GFN1-xTB (tight binding) predicts that TiWS3Se in P3m1 (remark: doubtful: it relaxed to a cell whose proportions differ from the given one's by over 8%) has a volume of 17.3 Å³/atom.